First-principles data

An O atom (bonded to 1 In, 1 Ga and 2 Zn; 2.88 Å from the defect) at an O vacancy (charge 0; the missing O was bonded to 2 In and 2 Zn; nearest metals Zn at 1.6 Å, In at 1.7 Å, In at 2.4 Å, Zn at 2.4 Å and Zn at 3.7 Å) in amorphous In-Ga-Zn-O (In:Ga:Zn = 2:1:3) was studied in r²SCAN (remark: not checked against measurements; a learned potential made the glass; with the core hole its sign may differ), where its initial-state O 1s binding-energy shift (relative to its element's mean in the defect-free film) equals -0.51 eV and its initial-state O 1s binding-energy shift (relative to the same atom without the defect) equals 0.02 eV.
Within optB88-vdW//rev-vdW-DF2, the reaction MoBr4* + SiCl3* → MoBr3* + SiBrCl3* on Mo/Si-terminated tetragonal MoSi2(110) (remark: the same calculation in rev-vdW-DF2 missed its lab check; close to its periodic image, so may depend on the cell's size; a much lower path may exist) is found to have an activation barrier from the separately adsorbed reactants of 1.32 eV.
Within PBEsol ΔSCF on r²SCAN+rVV10 geometries, a surface Ta atom (bonded to 5 N, and to O of the adsorbate; 0.6 Å below the adsorbate-free surface's top heavy atom; one of 2 alike) beside intact adsorbed acetic acid on clean, distorted cubic TaN(100) surface (at a coverage of 0.65/nm²) (remark: its lab check passed, but had no case like this; the thin slab distorts; the surface is metastable, as it has a lower form; the slab is probably too thin, so it may be 0.4 eV off; its calibration, in a metal, may not carry over; at best metastable, as a reacted form is lower) is found to have a core-level Ta 4f7/2 binding energy (from the Fermi level, calibrated to one measured line) of 23.77 eV.
Within ωB97M-V without VV10//ωB97X-D3(BJ), gaseous AlMe3(PH3) (name: trimethyl(phosphine)aluminium) (remark: not checked against measurements) is found to have a mean static electronic polarizability of 14.4 Å³.
Within HSE06 on r²SCAN geometries, a Zn atom (bonded to 3 O at 1.87 to 1.91 Å) in amorphous InGaZnO4 (defect-free, quenched sample 4) (remark: such values missed their lab check; a learned potential made the glass) is found to have a quadrupole coupling C_Q of ⁶⁷Zn of 54.0 MHz.
Within r²SCAN+rVV10, the reaction Hf(HCOO)2* + F* + HCOOH(g) → Hf(HCOO)3* + HF(g) at a top Hf atom (originally bonded to 5 F and 1 O) on a-HfO2 with 6.7 F/nm² (1.19 nm² surface cell) (remark: not checked against measurements; a state may be metastable; one patch of a glass that a learned potential made; the surface is metastable, as it has a lower form) is found to have a reaction energy of the ligand's uptake of 0.06 eV.
Within r²SCAN+rVV10 with HSE06 band edges, Ta in an interstitial position (Ta_i) in InAs (optimal growth conditions for doping, Ta at -0.6 eV on a chemical-potential scale where the pure element is 0) (remark: a lower state may be missing; the defect may not keep this charge in a larger cell; an unsure finite-size correction; not checked against measurements) is found to have a formation energy with Fermi level at valence band top (charge +5) of 3.13 eV.
Within r²SCAN, a freestanding 1.1 nm thick membrane with (100) surface orientation, made of cubic Mo in Im-3m (7 atomic planes, ordered array of 10.1 F adatoms per nm² on the upper surface) is found to have a height of F above the film's highest atom of 1.42 Å and a shortest distance from adsorbed F to Mo of 2.12 Å.
GaN (P63mc) with Ge on 2.08% of the Ga sites (9.2×10²⁰ cm⁻³) (periodic array of neutral dopants, at the undoped r2SCAN lattice, no spin-orbit coupling) was studied in LAK on r²SCAN geometries (remark: the same calculation in HSE06 missed its lab check), where its Fermi level above the valence band edge equals 3.781 eV, its rise of the absorption edge equals 1.237 eV, its optical effective mass of the electrons equals 0.421 m_e and its unscreened plasma energy equals 1.73 eV.
Within r²SCAN+rVV10, the etch step (*N)3Si(NH2) + HCl(g) → (*N)3SiCl + NH3(g) (HCl replacing NH2) on amorphous Si3N4 surface terminated with 4.3 NH2 and 4.3 NH per nm² (Si site, reactant r(Si-N) = 1.73, 1.73, 1.79, 1.79 Å, rupture of the 1.73 Å bond, A_cell = 1.16 nm²) (remark: one patch of a glass that a learned potential made; one site of one small amorphous model; the surface is metastable, as it has a lower form) is found to have a calculated gap of the thin slab with its surface states (before the step) of 3.74 eV.
The reaction C5HF6O2* + H2O → Hhfac + OH* at a full inhibitor layer of hexafluoroacetylacetone (enol) (bound by Hhfac → C5HO2F6* + ½ H2; 2.5 per nm²) on bare Ru(0001) surface (in-plane cell area 1.57 nm², pressure of the gas 10 Pa) was studied in transition-state theory on optB88-vdW//r²SCAN+rVV10 (remark: r2SCAN+rVV10 missed its lab check on layers' densities and losses), where its log10 of the reverse rate constant in s⁻¹ (250 °C) equals 12.6, its Arrhenius activation energy of desorption of the gaseous product (250 °C) equals 1.08 eV, its log10 of the rate constant of desorption of the gaseous product in s⁻¹ (250 °C) equals 10.4 and its log10 of the reaction probability per collision (250 °C) equals -7.4.
Within r²SCAN, a regular In-O bond near the interface of amorphous Al2O3 on amorphous In3GaZn2O8 (3.3 Å into the amorphous In3GaZn2O8 from interface 2, total charge 0, reaction: In-O + H2O → In-OH + H-O) (remark: one path at one site in one model; an end point may not be fully relaxed; not checked against measurements) is found to have a forward barrier of 0.37 eV, a reverse barrier of 0.71 eV and a reaction energy (final less initial state) of -0.33 eV.
Within r²SCAN+rVV10, Mo(C6H6)2(ads) on clean W(110) (undissociated, 0.88 molecules/nm²) (remark: this method missed its lab check; partly dissociated, with a bond stretched by over 18%) is found to have an adsorption energy (negative if bound) of -3.88 eV.
Within r²SCAN ΔSCF on r²SCAN+rVV10 geometries, a surface Al atom (bonded to 3 O, and to C of the adsorbate; 0.4 Å above the adsorbate-free surface's top heavy atom) beside intact adsorbed GaEt3 on clean α-Al2O3(0001) (at a coverage of 0.73/nm²) (remark: its lab check passed, but had no case like this; at best metastable, as a reacted form is lower) is found to have a core-level Al 2p3/2 binding-energy shift (relative to the substrate's own line) of -0.32 eV, an initial-state part of the Al 2p3/2 shift (relative to the substrate's own line) of -0.46 eV and a final-state (screening) part of the Al 2p3/2 shift (relative to the substrate's own line) of 0.14 eV.
Within transition-state theory on r²SCAN+rVV10, one NO molecule in vitreous SiO2 (bottleneck aperture in one simulation box, ringed by 9 Si and 9 O atoms, centered 2.25 Å from the closest atom of the empty glass, 2.51 Å O-to-O closest contact) (remark: not checked against measurements; a learned potential made the glass; the search can miss sites where the gas takes an electron or reacts; uncertain by an order of magnitude or more; a real film may be far more permeable) is found to have a log10 of the permeability in mol/(m s Pa) (that cell's, dilute gas, 25 °C) of -27.1, a log10 of the permeability in mol/(m s Pa) (that cell's, dilute gas, 200 °C) of -22.8, a log10 of the permeability in mol/(m s Pa) (that cell's, dilute gas, 400 °C) of -20.5 and a log10 of the permeability in mol/(m s Pa) (that cell's, dilute gas, 900 °C) of -18.1.
tantalum and nitrogen co-doped monoclinic HfO2 (P21/c) with cation-site and anion-site dopant fractions of 3.12% and 1.56% respectively (zero pressure, one Hf31TaO63N SQS) was studied in r²SCAN (remark: not checked against measurements), where its mean optical permittivity equals 4.63.
polar orthorhombic (Pca21) HfO2 with Y on 6.25% of the cation sites and compensating vacancies on 1.56% of the O sites ((111) film at -1% biaxial strain, one quasi-random Hf30Y2O63 cell, single domain, axis 1 the long one and 3 along the polarization as counted from fluorite) was studied in r²SCAN (remark: not checked against measurements), where its elastic constant C11 equals 395 GPa, its elastic constant C22 equals 405 GPa, its elastic constant C33 equals 403 GPa, its elastic constant C23 equals 136 GPa, its elastic constant C13 equals 124 GPa and its elastic constant C12 equals 159 GPa.
the second transition state in the aqueous cleavage of the Ge-O bond of GeF3-OSiH3 (a cluster model of SiGe's oxide) by F⁻ (3 further explicit waters, etchant at 1 mol/L, associative path; at this point: Ge-F forms and 3 H transfers) was studied in B3LYP-D4/C-PCM, where its Ge-O distance (bond to the leaving group) equals 1.794 Å, its magnitude of the imaginary frequency equals 49 cm-1, its Ge-F distance (forming bond) equals 2.647 Å and its angle between the forming bond and the bond to the leaving group equals 175 degrees.
Within ωB97M-V//r²SCAN+rVV10, the reaction HfBr2* + 2 F* → HfF2Br2(g) at the added Hf atom (originally bonded to 6 F) on HfF4(100) with one added HfF4 unit (1.52 nm² cell) (remark: not checked against measurements) is found to have a desorption energy of the etch product of 2.01 eV.
A P substitutional on O (P_O) in wurtzite BeO (uncharged, 1 unpaired spin per defect, 1×10^20 defects per cm³, mean over directions) was studied in HSE06 (partly with r²SCAN force constants) + T-matrix and Boltzmann transport (remark: the same calculation in r2SCAN missed its lab check; leaves out scattering by the defect's spin or reorientation; the change in the bonds probably reaches beyond the atoms calculated; from a small supercell, whose images affect the defect strongly), where its lattice thermal conductivity at 300 K (with only the defect's mass change) equals 276 W/(m K) and its lattice thermal conductivity at 300 K (with only the defect's force-constant change) equals 159 W/(m K).
Within HSE06 on r²SCAN+rVV10 geometries, N-for-O substitution at the (100) 180° domain wall of tetragonal PbTiO3 (coherently strained on SrTiO3, defect in the -1 charge state at (0.5, 0, 0.5) of the non-polar reference cell, areal defect density on the wall 1/65 Å⁻²) (remark: not checked against measurements; uncorrected for its images' field, which can attract the wall) is found to have a binding energy to the wall (positive if they attract) of 0.051 eV and a size of its energy difference between the two domains of 0.002 eV.
Ti in an interstitial position (Ti_i) in alpha-Ga2O3 in R-3c was studied in DD-RSH-CAM (remark: a lower state may be missing; a further charge may be stable; this method missed its lab check), where its lowest stable charge equals 0.00 e.
Co interstitial inside the layer of free-standing monolayer 2H-MoTe2 was studied in r²SCAN+rVV10 (remark: such values missed their lab check), where its transition level above valence band (0/-1) equals 0.93 eV, its transition level below conduction band (0/-1) equals 0.24 eV and its transition level relative to the vacuum level (0/-1) equals -4.15 eV.
HfCl4 adsorbed on a full inhibitor layer of acetic acid (bound by AcOH + OH* → C2H3O2* + H2O; 4.1 per nm²), less one molecule per cell, on amorphous TiO2 with 4.1 OH per nm² (1.46 nm² cell) was studied in r²SCAN+rVV10 (remark: not checked against measurements; one patch of a glass that a learned potential made), where its molecular adsorption energy (negative if bound) equals -1.19 eV.
the dissociation step *CH2CO → *CH2 + *CO on the (111) facet of Ni was studied in harmonic transition-state theory on r²SCAN+rVV10//rev-vdW-DF2 (remark: the same calculation in rev-vdW-DF2 missed its lab check on barriers), where its log10 of the forward rate constant in s⁻¹ (200 °C) equals 9.3, its log10 of the forward rate constant in s⁻¹ (300 °C) equals 10.0, its log10 of the forward rate constant in s⁻¹ (400 °C) equals 10.5, its log10 of the backward rate constant in s⁻¹ (300 °C, per site at unit coverages) equals 2.8 and its log10 of the reaction probability per collision from the gas (300 °C) equals 0.0.
Within HSE06 on r²SCAN geometries, a Zn atom (neighbours O at 1.89, 1.93 and 2.08 Å; H at 1.72 Å; nearest metal In at 2.93 Å; 1.72 Å from the defect) at an O vacancy holding two H (charge +2; as one H on metal and a hydroxyl; the missing O was bonded to 3 In and 1 Zn; nearest metals Zn at 1.8 Å, In at 2.1 Å, In at 2.4 Å, In at 2.4 Å and Ga at 3.8 Å) in amorphous In-Ga-Zn-O (In:Ga:Zn = 2:1:1) (remark: such values missed their lab check; a learned potential made the glass) is found to have a quadrupole coupling C_Q of ⁶⁷Zn of -28.7 MHz and a field-gradient asymmetry η of 0.57.
Within ωB97M-V//ωB97X-D3(BJ), O⁺ fragment ion production via e⁻ + OsO2Cl2 → OsOCl2 + O⁺ + 2e⁻ in the gas phase (remark: not checked against measurements) is found to have a thermochemical threshold energy at 0 K of 18.26 eV.
Within PBEsol, the band of the bend of GeH bonded to three Ge (2 modes per cell) at the reacting site before the step O-H* + MoO2Cl2 → O-MoO2Cl* + HCl on Ge(100)-(2×1) with coadsorbed OH and H (one pair per dimer, all OH along one edge of the dimer row) (cell area 1.3 nm²) is found to have a harmonic wavenumber (intensity-weighted mean) of 519 cm-1.
Within ωB97X-D3(BJ), the product complex (PC) for the abstraction ReF6(g) + SiH3(g) → ReF5(g) + SiH3F(g) (spin triplet) is found to have an entropy at 298 K and 1 bar relative to the separated reactants of -125.7 J/(mol K), a total Hirshfeld charge on the first reactant's atoms of -0.31 e and a net spin population on the first reactant's atoms of 1.99.
Within harmonic transition-state theory on RPBE//rev-vdW-DF2, the reaction C2H6* → 2 CH3* on Ir(211) (remark: the reactant is unbound in this method, so this means little) is found to have a log10 of the forward rate constant in s⁻¹ (200 °C) of -4.4, a log10 of the forward rate constant in s⁻¹ (300 °C) of -1.5 and a log10 of the forward rate constant in s⁻¹ (400 °C) of 0.6.
Within r²SCAN with semicore states, an In atom (bonded to 4 O at 2.04 to 2.18 Å) in amorphous In-Ga-Zn-O (In:Ga:Zn = 5:1:6) (no defects, quench #3) (remark: such values missed their lab check, which had only other elements; a learned potential made the glass) is found to have a quadrupole coupling C_Q of ¹¹⁵In of 386 MHz.
Within transition-state theory on optB88-vdW//r²SCAN+rVV10, the reaction Ru(EtCp)2 → C14H17Ru* + H* (by C-H scission, on the surface's metal atoms; Ru(EtCp)2 = bis(ethylcyclopentadienyl)ruthenium) at a full inhibitor layer of thiophene (bound by thiophene → C4H3S* + ½ H2; 3.9 per nm²), less one molecule per cell, on clean TiN(100) (in-plane cell area 1.78 nm², pressure of the gas 10 Pa) (remark: not checked against measurements; assumes that the H is carried off; from a constrained structure, not a true saddle; other bonds change too; with estimated vibrations) is found to have a log10 of the net rate per site in s⁻¹, ignoring competing reactions (150 °C) of -1.1, a log10 of the net rate per site in s⁻¹, ignoring competing reactions (250 °C) of -0.5 and a log10 of the net rate per site in s⁻¹, ignoring competing reactions (350 °C) of -0.5.